Calculated properties

| compound | space group | case | functional | remark | result |
|---|---|---|---|---|---|
| interstitial O near the interface of SiO2 on the polar faces of 4H-SiC | - | 0.4 Å into the amorphous SiO2 from interface 2, the C face, (000-1), of 4H-SiC against SiO2, bonded to 1 C + 1 Si at charge +1, bonded to 3 Si at charge -2 | HISS | one site in one model; one charge is only metastable; the same calculation in HSE06 missed its lab check | +1/0 trap level above the valence band edge of 4H-SiC -1.03 eV; 0/-1 trap level above the valence band edge of 4H-SiC 4.13 eV; 0/-2 trap level above the valence band edge of 4H-SiC 3.69 eV |
| single Sn interstitial in silicon-rich amorphous SiN:H with 13% H content | - | charge +2, Fermi level at mid-gap, mean over cells' lowest sites | PBEsol on r2SCAN geometries | not checked against measurements; the glass is a bond-switching model | E_sol vs. bulk Sn 2.74 eV; solution energy relative to a free Sn atom -0.82 eV |
| Ge-centred dangling bond with Si₂Ge back-bonds near the SiO2/Si0.5Ge0.5(001) interface with Si0.5Ge0.5 at its own relaxed lattice constant | - | 0.5 Å into the Si0.5Ge0.5 from interface 2, total charge 0, reaction: Ge• + HF → Ge-F + H | r2SCAN + transition-state theory with a kT/h prefactor | one path at one site in one model; the released atom ends up bonded, not free; not checked against measurements | decadic logarithm of the forward rate constant in 1/s, corrected for zero-point energy, at 125 °C 1.3; decadic logarithm of the forward rate constant in 1/s, corrected for zero-point energy, at 400 °C 6.3; common logarithm of the zero-point-corrected back-reaction rate in s⁻¹ at 125 °C -1.2; common logarithm of the zero-point-corrected back-reaction rate in s⁻¹ at 400 °C 4.8 |
| MnCl2(10-14) | - | reaction Mn* + 2 Cl* + 2 H2O(g) → Mn vacancy + Mn(OH)2(g) + 2 HCl(g) at a top Mn atom (originally bonded to 5 Cl), 1.58 nm² cell | rev-vdW-DF2//r2SCAN+rVV10 | r2SCAN+rVV10 missed its lab check on which materials etch | total reaction energy per atom removed 3.90 eV |
| clean a-HfO2 slab | - | C atom (in C2H5S; bonded to 2 H, C and S) of reacted EtSH (split into C2H5S (on Hf) and H (on O)), coverage 0.84 per nm² | PBEsol ΔSCF on r2SCAN+rVV10 geometries | not checked against measurements; one small patch, and a learned potential made the glass; other products may be lower | C 1s core-level shift vs. C bonded to 2 H, C and S in gas-phase EtSH -1.71 eV |
| diffusion of the pair of substitutional Ru and a vacancy on Cu sites in bulk θ-CuAl2 | - | - | RPBE | not checked against measurements; a path might leave an antisite behind | E_m 1.77 eV |
| amorphous In-Zn oxide (In:Zn = 1:3) | - | Zn atom (bonded to 4 O; 3.10 Å from the defect) at two interstitial H from a split H2 (charge 0; as one H on metal and a hydroxyl; the metals nearest to either H are Zn at 1.6 Å, Zn at 1.7 Å, Zn at 2.5 Å, Zn at 2.5 Å and In at 2.7 Å) | r²SCAN | such values missed their lab check; a learned potential made the glass; includes a lasting rearrangement of the glass | C_Q (e²qQ/h) of ⁶⁷Zn 16.0 MHz; asymmetry parameter η of the electric field gradient tensor 0.24 |
| cubic diamond (carbon) | - | substitutional Pd (Pd_C), charge -1, spin 3/2, about Td symmetry, nucleus: C with 3 C at 1.49 Å and 1 Pd at 1.87 Å, 1.87 Å from the atom with the most spin, mean of 4 alike | PBEsol on HSE06 geometries | - | A_iso(¹³C) 6.36 MHz; ¹³C anisotropic hyperfine parameter b (A∥ = a + 2b) 12.0 MHz; spin-up minus spin-down electron count in the atom's Voronoi cell 0.306 electrons |
| InAs | F-43m | in biaxial tension in (110), equal strains in the plane, free along its normal | r²SCAN | - | stiffness of the softest long-wavelength acoustic mode at 14% biaxial strain 6.7 GPa |
| reaction Ir(EtCp)(chd)* → Ir(chd)* + (EtCp)* on Ir(111) precovered with 5.0 O per nm² | - | 1.61 nm² cell, chd: 1,3-cyclohexadiene | harmonic transition-state theory on rev-vdW-DF2 | this method missed its lab check on clean surfaces' barriers; any barrier to entering the layer is left out; DFT didn't follow the whole path; may be too fast, as any rise to the separated fragments isn't counted | log10 of the reactive sticking coefficient at 300 °C, neglecting site blocking by the layer -2.1 |
| TiF4 on the Al-terminated (110) surface of γ-TiAl bearing 17.5 F atoms per nm² | - | 1.37 nm² cell | RPBE//rev-vdW-DF2 | the same calculation in rev-vdW-DF2 missed its lab check on clean surfaces; the surface itself rearranges; the layer rearranges into a lower form than its reference; an adsorbed state may be short-lived; the layer has a lower arrangement that the search missed; the search may have missed a lower arrangement of the layer; may include a further rebuilding of the surface; it binds differently on the clean surface | adsorption energy penalty vs. the clean surface (positive = weaker binding) 1.65 eV |
| cubic InP (indium phosphide) | F-43m | recoil event initiated on the phosphorus sublattice, bonded to 4 In, 144-atom cell at 0 K, kicked about 3° off [110], 33° from pointing at a bonded neighbour, on a line that passes 0.2 Å from the P atom 4.2 Å ahead, one trajectory after a recoil of 17.2 eV | r2SCAN molecular dynamics | - | displacement of the primary knock-on atom from its lattice site at 4.38 fs 0.45 angstrom; displacement of the primary knock-on atom from its lattice site at 5.5 fs 0.56 angstrom; displacement of the primary knock-on atom from its lattice site at 7.84 fs 0.78 angstrom; displacement of the primary knock-on atom from its lattice site at 11.73 fs 1.11 angstrom; displacement of the primary knock-on atom from its lattice site at 17.72 fs 1.50 angstrom; displacement of the primary knock-on atom from its lattice site at 26.26 fs 2.05 angstrom |
| pre-reaction complex of the gas-phase ligand exchange MoHCl3 + BH3 → MoH2Cl2 + BH2Cl | - | triplet | PBE0-D3(BJ)//ωB97X-D3(BJ) | not checked against measurements | ΔH_298 with respect to the isolated reactants -127.1 kJ mol⁻¹ |
| orthorhombic lead zirconate | - | Ag replacing Zr (Ag_Zr) | r2SCAN with HSE06 band edges | less sure for a partly filled d or f shell; the host's gap is unsure | acceptor ionization energy (0/-) 0.70 eV; trap depth E_c − E_t (0/-) 3.16 eV; trap level E_t − E_v (-/2-) 1.04 eV; trap depth E_c − E_t (-/2-) 2.82 eV; trap level E_t − E_v (2-/3-) 1.31 eV; trap depth E_c − E_t (2-/3-) 2.54 eV |
| ZnTe (F-43m) with Sb on 3.12% of the Te sites (5.6×10²⁰ cm⁻³) | - | periodic array of neutral dopants, at the undoped r2SCAN+rVV10 lattice, no spin-orbit coupling | r²SCAN | the same calculation in HSE06 missed its lab check | optical bandgap increase with E_F lowered rigidly in the undoped host bands to give the same hole count 0.290 eV; optical mass m_opt of the pristine host in the rigid-band approximation (RBA) at equivalent hole doping 0.522 m_e; unscreened plasma energy E_p for an equal density of holes in the frozen band structure of the undoped crystal 1.21 eV |
| gas-phase ligand exchange Ru(CH2CHCH2)2(cod) + SiH2Cl2 → Ru(CH2CHCH2)(cod)Cl + SiH2ClCH2CHCH2 | - | cod: 1,5-cyclooctadiene | transition-state theory with Eckart tunneling on PW6B95-D3(BJ)//ωB97X-D3(BJ) | not checked against measurements; part of the path wasn't followed, so the barrier may be higher | common logarithm of the high-pressure limiting rate coefficient in cm³ molecule⁻¹ s⁻¹ at 100 °C -33.4; common logarithm of the high-pressure limiting rate coefficient in cm³ molecule⁻¹ s⁻¹ at 200 °C -29.5; common logarithm of the high-pressure limiting rate coefficient in cm³ molecule⁻¹ s⁻¹ at 300 °C -27.0; common logarithm of the high-pressure limiting rate coefficient in cm³ molecule⁻¹ s⁻¹ at 400 °C -25.2 |